Computed values

PET-OMat-S (machine-learned potential) gives Zn4SSe3 (Pmn21) a volume of 22.7 Å³/atom.